DFT results

| Compound | Functional | G0W0 electron lifetime at 2 eV [fs] | G0W0 electron inelastic scattering length at 2 eV [nm] | G0W0 electron inelastic scattering length at 5 eV [nm] | G0W0 hole lifetime at 2 eV [fs] | Hole λ_inel (2 eV, G₀W₀) [nm] |
|---|---|---|---|---|---|---|
| B19 MoRh | G0W0@r2SCAN | 8.6 | 3.4 | 1.7 | 6.6 | 2.0 |